Relaxed structures from a DFT study of these cases:
- N on O's site with added H near the interface of amorphous Al2O3 on β-Ga2O3(-201)
- N on O's site near the interface of amorphous Al2O3 on β-Ga2O3(-201)

They can include metastable forms and reference structures, such as a clean host or a free molecule. Learned potentials proposed many of the starting structures, and made any amorphous part.

A periodic cell (Al48Ga60HNO161), relaxed in r2SCAN:
271
Lattice="10.5862 0 0 0.3246 10.5813 0 0 0 25.3893" pbc="T T T"
Al 0.46 9.934 0.03
Ga 5.97 8.68 0.126
Ga 3.679 6.658 0.22
Ga 9.878 2.256 0.346
Ga 7.828 0.144 0.421
Ga 1.69 4.236 0.444
O 3.379 4.856 0.825
O 5.449 6.941 0.788
O 7.604 9.076 1.037
O 0.985 2.672 1.087
O 0.398 5.516 1.073
O 4.764 9.953 1.105
O 9.592 0.47 1.179
O 3.881 1.912 1.24
O 6.205 4.02 1.16
O 8.389 6.134 1.161
O 6.652 1.434 1.265
O 2.61 7.693 1.285
O 10.489 8.492 1.308
O 1.849 10.43 1.315
O 8.812 3.387 1.407
Ga 6.459 5.882 2.022
Ga 4.342 3.762 2.089
Ga 2.079 1.602 2.232
Ga 1.04 7.187 2.247
Ga 8.693 8.024 2.184
Ga 3.214 9.276 2.168
Ga 5.07 0.793 2.421
Ga 7.272 2.898 2.483
Ga 9.385 4.947 2.478
Ga 10.845 10.114 2.63
O 4.941 5.309 3.131
O 2.765 3.21 3.167
O 7.124 7.359 3.155
O 3.318 0.386 3.3
O 5.506 2.527 3.335
O 9.897 6.718 3.256
O 7.668 4.64 3.355
O 2.075 6.029 3.427
O 4.29 8.187 3.415
O 1.49 8.832 3.407
O 0.632 1.077 3.49
O 9.262 9.447 3.453
O 6.459 10.255 3.507
O 8.331 1.765 3.596
O 10.526 3.929 3.568
Ga 3.786 6.496 3.957
Ga 5.99 8.534 4.012
Ga 1.662 4.358 4.075
Ga 7.798 0.101 4.156
Ga 10.013 2.265 4.151
Ga 9.752 6.894 5.129
Ga 3.194 0.527 5.158
Ga 5.378 2.657 5.195
Ga 7.561 4.779 5.204
Ga 1.379 8.96 5.249
O 4.897 0.966 5.713
O 7.077 3.091 5.745
O 9.268 5.216 5.719
O 0.85 7.282 5.737
O 3.065 9.438 5.747
O 4.219 3.85 5.936
O 1.492 4.491 5.939
O 6.408 5.969 5.943
O 3.664 6.61 5.863
O 8.605 8.072 5.934
O 5.861 8.715 5.891
O 7.691 0.271 5.993
O 2.066 1.722 5.971
O 9.877 2.399 5.997
O 10.793 10.177 5.977
Ga 4.849 5.39 6.941
Ga 4.098 8.355 6.935
Ga 0.505 1.141 6.988
Ga 8.111 2.039 7.01
Ga 2.685 3.257 6.983
Ga 10.293 4.154 6.982
Ga 1.897 6.24 6.958
Ga 7.051 7.506 6.95
Ga 9.232 9.599 6.985
Ga 6.257 10.493 6.971
O 9.323 0.791 8.002
O 6.554 1.455 7.998
O 0.921 2.907 8.001
O 8.731 3.594 7.998
O 3.103 5.029 7.987
O 0.348 5.666 8.009
O 5.276 7.13 7.971
O 2.526 7.786 7.953
O 7.46 9.243 7.98
O 4.711 9.897 7.961
O 1.537 0.079 8.231
O 3.732 2.196 8.215
O 5.883 4.321 8.203
O 8.088 6.446 8.194
O 10.277 8.529 8.202
Ga 3.247 0.507 8.762
Ga 5.415 2.644 8.805
Ga 7.565 4.786 8.765
Ga 9.778 6.863 8.79
Ga 1.383 8.968 8.772
Ga 5.167 7.271 9.839
Ga 7.334 9.393 9.848
Ga 9.19 0.924 9.859
Ga 0.802 3.044 9.857
Ga 2.981 5.162 9.856
O 2.5 3.477 10.41
O 4.671 5.599 10.428
O 6.858 7.71 10.408
O 9.045 9.809 10.383
O 5.798 0.017 10.519
O 0.277 1.389 10.464
O 3.096 0.646 10.617
O 8.053 2.184 10.566
O 7.462 4.95 10.629
O 3.988 8.453 10.597
O 1.246 9.096 10.63
O 5.318 2.776 10.669
O 10.232 4.231 10.659
O 1.824 6.344 10.661
O 9.667 6.999 10.653
Ga 1.362 0.27 11.615
Ga 6.515 1.494 11.626
Ga 8.62 3.715 11.562
Ga 4.64 9.997 11.617
Ga 3.548 2.412 11.657
Ga 5.694 4.551 11.706
Ga 0.259 5.786 11.689
Ga 7.879 6.671 11.699
Ga 2.454 7.884 11.655
Ga 10.064 8.756 11.675
O 1.975 1.814 12.624
O 10.746 10.293 12.647
O 4.665 1.175 12.705
O 6.957 3.394 12.724
O 4.131 3.967 12.673
O 6.321 6.093 12.691
O 8.527 8.165 12.683
O 2.876 9.612 12.665
N 7.478 0.506 12.839
O 9.124 5.423 12.757
O 0.684 7.54 12.781
O 5.667 8.918 12.813
O 1.31 4.698 12.866
O 3.464 6.864 12.944
O 9.674 2.679 12.997
Ga 9.162 0.817 13.354
Ga 0.925 3.018 13.434
Ga 7.356 9.419 13.38
Ga 2.985 5.177 13.461
Ga 5.165 7.293 13.461
H 9.215 3.144 13.801
Al 2.804 9.738 14.434
Al 4.669 1.212 14.5
Al 6.84 3.398 14.51
Al 9.138 5.539 14.572
Al 0.57 7.654 14.594
O 4.46 10.156 14.946
O 6.263 1.803 15.041
O 8.593 3.834 14.96
O 0.186 5.982 15.112
O 1.319 0.254 15.165
O 9.14 1.011 15.212
O 0.761 2.926 15.248
O 5.664 4.558 15.213
O 2.172 8.24 15.156
O 2.881 5.053 15.27
O 8.009 6.671 15.318
O 5.322 7.383 15.31
O 7.27 9.469 15.271
O 3.525 2.314 15.352
O 9.998 8.765 15.4
Al 6.424 6.101 15.942
Al 1.885 1.715 16.036
Al 7.31 0.678 16.098
Al 4.066 3.899 16.1
Al 5.574 9.059 16.155
Al 10.522 10.357 16.18
Al 9.67 2.695 16.268
Al 1.358 5.155 16.447
Al 8.456 8.309 16.414
O 7.987 2.292 17.05
Al 2.353 8.305 16.96
O 5.661 0.12 17.073
O 0.137 1.376 17.155
O 10.462 4.176 17.191
O 8.726 10.217 17.237
O 1.51 6.779 17.343
O 6.742 8.048 17.337
O 3.958 9.044 17.261
O 2.639 4.158 17.431
O 6.956 5.234 17.381
O 1.052 9.451 17.46
O 2.628 1.03 17.565
O 5.093 3.525 17.666
O 9.313 7.199 17.698
Al 4.112 0.128 17.925
Al 6.979 3.407 18.091
Al 1.103 0.414 18.302
Al 8.22 5.943 18.362
Al 3.803 4.106 18.726
Al 0.331 7.426 18.686
Al 7.787 0.52 18.821
Al 10.214 4.103 18.931
O 8.463 4.255 19.002
Al 6.621 8.256 19.111
O 6.625 1.907 19.157
O 10.705 5.746 19.556
O 2.1 7.899 19.629
O 4.376 0.432 19.675
O 4.169 5.553 19.662
O 7.48 6.795 19.721
O 4.92 8.33 19.717
O 7.54 9.617 19.706
O 9.136 0.68 19.895
O 0.463 2.869 19.865
O 10.298 8.58 19.926
O 1.168 0.163 19.971
O 3.486 2.929 20.004
Al 3.604 7.167 20.119
Al 5.219 2.057 20.28
Al 1.939 3.061 20.827
Al 4.412 9.702 20.803
Al 10.523 1.267 20.907
Al 1.227 9.092 20.862
Al 9.053 9.596 20.87
O 5.816 3.711 20.969
Al 5.03 5.289 21.34
Al 0.328 5.819 21.306
Al 7.987 6.487 21.395
O 1.666 4.655 21.673
O 9.244 5.233 21.84
O 4.086 6.851 21.805
O 2.914 9.417 21.776
O 8.642 8.024 21.928
O 10.597 10.232 21.927
O 5.399 1.467 21.979
O 1.571 1.818 21.963
O 0.904 7.323 22.005
O 6.407 6.231 22.077
O 5.544 9.307 22.091
O 9.493 2.203 22.239
O 8.141 10.541 22.321
Al 6.158 0.061 22.751
Al 5.609 3.127 22.766
O 4.29 4.399 22.767
Al 5.483 7.632 22.831
Al 8.892 3.73 22.899
Al 9.258 0.64 23.218
Al 2.65 4.754 23.174
O 7.194 3.699 23.494
Al 3.103 9.404 23.565
Al 1.738 1.713 23.685
Al 0.978 7.365 23.739
Al 8.624 8.284 23.678
O 6.916 7.953 23.997
O 3.056 0.525 24.108
O 2.063 3.401 24.156
O 2.192 6.126 24.218
O 9.865 7.033 24.242
O 4.266 8.15 24.193
O 1.524 8.947 24.267
O 0.236 1.022 24.363
O 5.273 2.412 24.413
O 9.756 4.138 24.411
O 9.411 9.721 24.407
O 6.199 10.491 24.507
O 8.258 1.666 24.679
Al 4.49 0.967 25.151
Al 6.821 2.878 25.151
Al 9.582 5.65 25.299

A periodic cell (Al48Ga60HNO161, charge +1, net moment 1 μB), relaxed in r2SCAN:
271
Lattice="10.5862 0 0 0.3246 10.5813 0 0 0 25.3893" pbc="T T T"
Al 0.463 9.928 0.029
Ga 5.972 8.676 0.125
Ga 3.681 6.654 0.218
Ga 9.88 2.252 0.346
Ga 7.83 0.14 0.421
Ga 1.691 4.233 0.438
O 3.379 4.853 0.821
O 5.449 6.94 0.789
O 7.604 9.073 1.039
O 0.985 2.67 1.086
O 0.399 5.512 1.072
O 4.764 9.949 1.102
O 9.592 0.467 1.18
O 3.882 1.909 1.234
O 6.206 4.015 1.154
O 8.389 6.132 1.16
O 6.652 1.43 1.261
O 2.611 7.689 1.283
O 10.489 8.489 1.309
O 1.849 10.427 1.313
O 8.816 3.384 1.408
Ga 6.461 5.88 2.018
Ga 4.343 3.759 2.082
Ga 2.08 1.599 2.226
Ga 1.04 7.183 2.239
Ga 8.693 8.021 2.182
Ga 3.215 9.274 2.161
Ga 5.07 0.79 2.413
Ga 7.272 2.896 2.474
Ga 9.385 4.944 2.473
Ga 10.844 10.111 2.627
O 4.942 5.306 3.13
O 2.767 3.206 3.166
O 7.125 7.356 3.159
O 3.318 0.384 3.294
O 5.506 2.525 3.328
O 9.896 6.715 3.256
O 7.666 4.638 3.351
O 2.071 6.032 3.431
O 4.287 8.19 3.419
O 1.491 8.83 3.405
O 0.632 1.074 3.491
O 9.263 9.444 3.458
O 6.454 10.258 3.511
O 8.325 1.768 3.6
O 10.521 3.93 3.573
Ga 3.785 6.496 3.946
Ga 5.989 8.535 4.005
Ga 7.796 0.101 4.148
Ga 10.011 2.263 4.142
Ga 1.661 4.356 4.064
Ga 3.191 0.532 5.145
Ga 9.75 6.893 5.121
Ga 5.374 2.659 5.181
Ga 7.556 4.78 5.194
Ga 1.38 8.962 5.24
O 4.889 0.974 5.719
O 9.257 5.221 5.728
O 7.067 3.098 5.752
O 0.839 7.293 5.75
O 3.06 9.448 5.757
O 4.219 3.852 5.933
O 1.487 4.496 5.933
O 6.406 5.974 5.938
O 3.66 6.617 5.86
O 8.608 8.068 5.945
O 5.861 8.722 5.893
O 7.687 0.272 5.992
O 2.061 1.724 5.963
O 9.869 2.397 5.995
O 10.795 10.173 5.984
Ga 4.846 5.396 6.924
Ga 1.896 6.243 6.946
Ga 7.049 7.505 6.942
Ga 4.096 8.362 6.928
Ga 0.504 1.143 6.974
Ga 8.105 2.039 6.998
Ga 2.677 3.262 6.962
Ga 10.288 4.155 6.973
Ga 9.231 9.6 6.973
Ga 6.253 10.495 6.96
O 9.316 0.787 8.002
O 6.55 1.455 8.005
O 0.915 2.91 7.99
O 8.732 3.584 8.011
O 3.1 5.034 7.978
O 0.348 5.668 8.009
O 5.274 7.138 7.965
O 2.525 7.788 7.959
O 7.461 9.248 7.983
O 4.716 9.899 7.977
O 1.528 0.088 8.236
O 3.712 2.206 8.21
O 5.877 4.341 8.202
O 8.078 6.451 8.208
O 10.251 8.558 8.245
Ga 3.24 0.514 8.748
Ga 5.399 2.66 8.762
Ga 7.566 4.783 8.76
Ga 9.775 6.866 8.775
Ga 1.38 8.972 8.762
Ga 9.195 0.929 9.842
Ga 0.795 3.054 9.836
Ga 2.971 5.174 9.837
Ga 5.16 7.281 9.821
Ga 7.331 9.391 9.832
O 2.484 3.495 10.41
O 4.658 5.617 10.427
O 6.848 7.716 10.415
O 0.277 1.398 10.456
O 8.99 9.867 10.491
O 5.83 0.016 10.569
O 3.105 0.656 10.615
O 8.046 2.149 10.606
O 5.289 2.798 10.636
O 10.226 4.242 10.64
O 7.464 4.927 10.637
O 9.663 7.013 10.648
O 3.993 8.461 10.604
O 1.241 9.107 10.63
O 1.821 6.356 10.658
Ga 1.364 0.284 11.604
Ga 6.459 1.554 11.595
Ga 3.526 2.428 11.643
Ga 8.649 3.69 11.574
Ga 4.637 9.996 11.613
Ga 5.684 4.564 11.675
Ga 0.262 5.787 11.668
Ga 7.878 6.662 11.672
Ga 2.454 7.889 11.651
Ga 10.085 8.747 11.666
O 1.977 1.821 12.635
O 10.734 10.304 12.641
O 4.695 1.186 12.692
O 6.92 3.347 12.704
O 4.132 3.97 12.668
O 9.119 5.446 12.74
O 6.325 6.082 12.693
O 8.533 8.165 12.681
O 2.873 9.621 12.661
N 7.503 0.487 12.825
O 0.683 7.555 12.787
O 5.672 8.918 12.823
O 1.293 4.706 12.863
O 3.454 6.864 12.946
O 9.657 2.692 12.976
Ga 9.244 0.893 13.365
Ga 0.872 3.023 13.406
Ga 7.358 9.345 13.42
Ga 2.972 5.171 13.452
Ga 5.156 7.281 13.454
H 9.05 3.36 14.032
Al 2.792 9.734 14.43
Al 4.653 1.2 14.488
Al 6.779 3.396 14.477
Al 9.14 5.617 14.531
Al 0.577 7.667 14.602
O 6.311 1.736 14.919
O 8.588 3.858 14.865
O 4.449 10.151 14.928
O 10.765 5.996 15.107
O 1.308 0.255 15.157
O 9.127 1.004 15.207
O 0.748 2.913 15.239
O 5.659 4.553 15.217
O 2.174 8.243 15.165
O 2.871 5.051 15.263
O 7.995 6.69 15.31
O 5.321 7.388 15.305
O 7.271 9.489 15.269
O 3.543 2.314 15.35
O 9.989 8.769 15.407
Al 6.418 6.113 15.947
Al 1.893 1.715 16.019
Al 7.3 0.696 16.126
Al 4.049 3.907 16.11
Al 5.558 9.066 16.158
Al 10.53 10.353 16.181
Al 9.706 2.673 16.303
Al 1.357 5.16 16.448
Al 8.456 8.317 16.442
O 5.64 0.156 17.032
O 7.963 2.358 16.96
Al 2.354 8.307 16.977
O 0.118 1.364 17.163
O 10.459 4.171 17.187
O 1.504 6.779 17.337
O 6.737 8.072 17.337
O 3.96 9.056 17.256
O 8.707 10.24 17.253
O 2.64 4.158 17.427
O 6.97 5.242 17.369
O 1.052 9.46 17.456
O 2.618 1.039 17.555
O 5.096 3.53 17.659
O 9.311 7.2 17.7
Al 4.107 0.143 17.921
Al 6.981 3.413 18.083
Al 1.101 0.416 18.311
Al 8.232 5.935 18.371
Al 3.805 4.103 18.73
Al 0.336 7.417 18.699
Al 7.787 0.484 18.868
Al 10.218 4.094 18.939
O 8.465 4.239 18.99
O 6.643 1.893 19.126
Al 6.614 8.238 19.125
O 10.699 5.739 19.554
O 2.099 7.891 19.612
O 4.389 0.427 19.664
O 4.169 5.551 19.655
O 7.48 6.78 19.723
O 4.913 8.323 19.712
O 7.538 9.593 19.726
O 9.147 0.665 19.905
O 0.473 2.855 19.854
O 10.3 8.572 19.928
O 1.177 0.152 19.974
O 3.489 2.915 19.994
Al 3.599 7.161 20.126
Al 5.233 2.051 20.27
Al 1.945 3.051 20.827
Al 4.417 9.7 20.802
Al 10.533 1.255 20.921
O 5.823 3.703 20.947
Al 1.231 9.082 20.868
Al 9.063 9.575 20.896
Al 5.033 5.28 21.335
Al 0.329 5.809 21.31
Al 7.988 6.474 21.404
O 1.669 4.647 21.665
O 9.246 5.219 21.834
O 4.086 6.839 21.805
O 2.919 9.404 21.77
O 8.649 8.009 21.934
O 10.605 10.217 21.933
O 5.415 1.457 21.963
O 1.572 1.808 21.96
O 0.911 7.316 21.998
O 6.406 6.221 22.076
O 5.55 9.297 22.084
O 9.498 2.192 22.238
O 8.148 10.53 22.322
O 4.29 4.379 22.748
Al 6.164 0.05 22.751
Al 5.614 3.115 22.757
Al 5.483 7.624 22.833
Al 8.896 3.719 22.9
Al 9.26 0.633 23.227
Al 2.655 4.745 23.17
O 7.195 3.69 23.484
Al 3.104 9.396 23.564
Al 1.74 1.707 23.686
Al 0.982 7.357 23.737
Al 8.626 8.273 23.687
O 6.917 7.945 23.997
O 3.057 0.518 24.101
O 2.065 3.395 24.152
O 2.196 6.118 24.213
O 9.87 7.024 24.239
O 4.267 8.142 24.19
O 1.526 8.94 24.264
O 0.238 1.016 24.362
O 5.274 2.402 24.401
O 9.758 4.131 24.41
O 9.412 9.714 24.409
O 6.2 10.483 24.504
O 8.26 1.661 24.676
Al 4.49 0.96 25.146
Al 6.819 2.872 25.145
Al 9.583 5.643 25.298

A periodic cell (Al48Ga60HNO161), relaxed in r2SCAN:
271
Lattice="10.5862 0 0 0.3246 10.5813 0 0 0 25.3893" pbc="T T T"
Al 0.46 9.936 0.028
Ga 5.968 8.68 0.124
Ga 3.678 6.655 0.216
Ga 9.878 2.253 0.346
Ga 7.826 0.142 0.416
Ga 1.69 4.233 0.446
O 3.378 4.853 0.827
O 5.447 6.937 0.784
O 7.603 9.074 1.036
O 0.984 2.669 1.089
O 0.4 5.514 1.072
O 4.763 9.95 1.104
O 9.59 0.467 1.179
O 3.881 1.909 1.24
O 6.205 4.018 1.163
O 8.388 6.129 1.161
O 6.651 1.43 1.267
O 2.608 7.689 1.281
O 10.486 8.488 1.307
O 1.848 10.427 1.313
O 8.809 3.382 1.407
Ga 6.455 5.878 2.02
Ga 4.34 3.756 2.089
Ga 2.077 1.596 2.231
Ga 1.039 7.18 2.241
Ga 8.69 8.019 2.181
Ga 3.212 9.271 2.163
Ga 5.068 0.786 2.418
Ga 7.27 2.891 2.483
Ga 9.38 4.94 2.476
Ga 10.841 10.106 2.627
O 4.94 5.302 3.133
O 2.765 3.203 3.169
O 7.122 7.352 3.152
O 3.316 0.379 3.296
O 5.503 2.52 3.334
O 9.896 6.708 3.254
O 7.667 4.63 3.361
O 2.073 6.023 3.425
O 4.287 8.179 3.411
O 1.487 8.823 3.401
O 0.629 1.069 3.488
O 9.258 9.439 3.453
O 6.454 10.247 3.507
O 8.327 1.758 3.599
O 10.523 3.922 3.566
Ga 3.783 6.489 3.956
Ga 5.987 8.525 4.01
Ga 10.011 2.258 4.148
Ga 1.66 4.352 4.072
Ga 7.793 0.093 4.151
Ga 9.757 6.869 5.124
Ga 3.191 0.514 5.154
Ga 5.373 2.644 5.191
Ga 7.561 4.758 5.211
Ga 1.38 8.943 5.241
O 4.894 0.953 5.711
O 9.267 5.196 5.723
O 0.851 7.268 5.734
O 3.065 9.421 5.735
O 7.07 3.072 5.751
O 1.493 4.482 5.936
O 6.406 5.949 5.947
O 3.665 6.598 5.864
O 8.607 8.037 5.936
O 5.861 8.693 5.889
O 7.682 0.248 5.992
O 2.062 1.71 5.963
O 9.873 2.385 5.995
O 4.224 3.834 5.953
O 10.79 10.157 5.965
Ga 4.848 5.381 6.949
Ga 4.093 8.341 6.931
Ga 0.504 1.123 6.976
Ga 8.105 2.019 7.008
Ga 2.674 3.246 6.978
Ga 10.288 4.139 6.988
Ga 1.895 6.228 6.958
Ga 7.055 7.47 6.951
Ga 9.236 9.57 6.967
Ga 6.25 10.47 6.963
O 4.7 9.884 7.945
O 9.32 0.763 7.979
O 6.543 1.433 8.007
O 0.921 2.899 7.995
O 8.728 3.57 8.002
O 3.102 5.019 7.991
O 0.347 5.657 8.005
O 5.271 7.119 7.977
O 2.52 7.775 7.952
O 7.462 9.198 7.959
O 1.536 0.051 8.206
O 3.717 2.18 8.212
O 5.893 4.323 8.222
O 8.083 6.404 8.227
O 10.263 8.513 8.218
Ga 3.236 0.486 8.761
Ga 5.394 2.651 8.768
Ga 7.58 4.743 8.83
Ga 9.777 6.838 8.808
Ga 1.376 8.951 8.78
Ga 9.218 0.91 9.827
Ga 5.142 7.249 9.846
Ga 7.358 9.272 9.809
Ga 0.809 3.05 9.856
Ga 2.964 5.156 9.86
O 0.307 1.368 10.396
O 2.514 3.462 10.409
O 4.664 5.57 10.426
O 6.851 7.627 10.417
O 9.005 9.827 10.397
O 6.08 10.456 10.429
O 8.065 2.18 10.511
O 3.087 0.628 10.611
O 10.238 4.276 10.604
O 3.967 8.432 10.602
O 1.227 9.098 10.635
O 5.359 2.726 10.663
O 7.454 4.849 10.716
O 1.812 6.352 10.651
O 9.646 7.008 10.673
Ga 6.531 1.312 11.302
Ga 1.325 0.288 11.636
Ga 8.725 3.678 11.625
Ga 4.585 9.977 11.64
Ga 3.525 2.384 11.685
Ga 5.684 4.532 11.697
Ga 0.259 5.798 11.699
Ga 2.434 7.878 11.668
Ga 10.051 8.768 11.686
Ga 7.88 6.663 11.765
O 1.948 1.824 12.631
O 10.682 10.317 12.631
O 4.616 1.131 12.693
O 4.149 3.945 12.67
O 6.314 6.046 12.715
O 8.474 8.246 12.666
O 2.845 9.606 12.671
N 7.386 0.676 12.822
O 9.717 2.627 12.821
O 1.309 4.697 12.845
O 9.123 5.453 12.784
O 0.673 7.553 12.785
O 5.663 8.914 12.801
O 3.469 6.844 12.934
H 7.049 2.319 13.017
O 7 3.35 12.956
Ga 9.141 0.939 13.308
Ga 0.815 3.026 13.403
Ga 7.321 9.526 13.368
Ga 2.979 5.154 13.459
Ga 5.167 7.283 13.469
Al 2.801 9.764 14.44
Al 4.658 1.259 14.485
Al 9.141 5.548 14.615
Al 0.573 7.673 14.601
Al 6.891 3.484 14.791
O 4.455 10.197 14.946
O 6.24 1.849 15.085
O 8.584 3.943 15.147
O 0.195 6.01 15.122
O 1.306 0.278 15.151
O 9.094 1.023 15.182
O 0.745 2.949 15.23
O 2.175 8.263 15.156
O 5.644 4.643 15.302
O 2.871 5.071 15.267
O 8.01 6.726 15.328
O 5.31 7.436 15.306
O 7.255 9.531 15.251
O 3.52 2.354 15.353
O 9.999 8.788 15.393
Al 1.869 1.748 16.012
Al 6.428 6.213 16.032
Al 7.305 0.701 16.108
Al 4.059 3.938 16.124
Al 5.557 9.107 16.142
Al 9.659 2.76 16.222
Al 10.512 10.396 16.15
Al 1.365 5.185 16.45
Al 8.472 8.326 16.401
O 7.96 2.308 17.046
Al 2.344 8.338 16.962
O 5.657 0.128 17.094
O 0.109 1.403 17.132
O 10.504 4.201 17.204
O 8.715 10.225 17.233
O 1.514 6.809 17.348
O 6.726 8.034 17.311
O 3.947 9.077 17.26
O 2.668 4.21 17.444
O 6.958 5.263 17.427
O 1.042 9.483 17.449
O 2.61 1.067 17.554
O 5.106 3.519 17.697
O 9.318 7.218 17.703
Al 4.094 0.161 17.924
Al 6.985 3.418 18.129
Al 1.08 0.448 18.286
Al 8.253 5.945 18.382
Al 3.819 4.12 18.744
Al 0.334 7.44 18.689
Al 7.785 0.52 18.822
Al 10.236 4.107 18.93
O 8.485 4.251 19.01
Al 6.622 8.255 19.099
O 6.639 1.91 19.182
O 10.703 5.759 19.56
O 2.104 7.914 19.633
O 4.369 0.449 19.676
O 4.179 5.568 19.674
O 7.493 6.806 19.725
O 4.924 8.337 19.712
O 7.542 9.614 19.699
O 9.137 0.681 19.893
O 0.472 2.87 19.867
O 10.303 8.59 19.929
O 1.166 0.179 19.957
O 3.49 2.941 20.017
Al 3.606 7.179 20.123
Al 5.22 2.065 20.284
Al 1.943 3.063 20.833
Al 4.416 9.712 20.797
Al 10.524 1.273 20.903
Al 1.233 9.112 20.853
Al 9.055 9.6 20.868
O 5.82 3.722 20.974
Al 5.033 5.301 21.346
Al 0.329 5.825 21.309
Al 7.99 6.496 21.399
O 1.665 4.659 21.676
O 9.244 5.24 21.845
O 4.089 6.864 21.81
O 2.917 9.43 21.772
O 8.648 8.032 21.931
O 10.602 10.241 21.925
O 5.4 1.476 21.984
O 1.573 1.819 21.966
O 0.908 7.325 22.008
O 6.41 6.241 22.08
O 5.546 9.316 22.088
O 9.494 2.209 22.238
O 8.143 10.548 22.317
Al 6.161 0.068 22.75
Al 5.611 3.136 22.768
O 4.293 4.409 22.773
Al 5.485 7.643 22.83
Al 8.894 3.736 22.898
Al 9.261 0.644 23.214
Al 2.651 4.757 23.176
O 7.197 3.705 23.497
Al 3.105 9.409 23.562
Al 1.739 1.716 23.687
Al 0.981 7.369 23.74
Al 8.627 8.286 23.68
O 6.918 7.959 23.997
O 3.057 0.529 24.109
O 2.064 3.404 24.158
O 2.197 6.131 24.221
O 9.867 7.036 24.245
O 4.27 8.159 24.194
O 1.527 8.951 24.266
O 0.236 1.025 24.364
O 5.275 2.419 24.415
O 9.758 4.139 24.413
O 9.412 9.725 24.404
O 6.204 10.497 24.507
O 8.258 1.668 24.679
Al 4.493 0.971 25.148
Al 6.825 2.881 25.152
Al 9.584 5.651 25.298
